Calculated properties

monoclinic InSnF7 in P21 by r²SCAN+rVV10 → bulk modulus 53 GPa
tetragonal Ti4Nb2WSb in I4/mmm by r²SCAN → density 8.20 g/cm³, energy above competing phases 124 meV/atom, cohesive energy 5.38 eV/atom, states at Fermi level 1.04 per eV per atom
tetragonal PbCe8Cu2O20 in I41/a by r²SCAN → formation energy -3.0 eV per atom
Cd2TeS in Pna21 by r²SCAN+rVV10 → net magnetic moment 0.0 μB per atom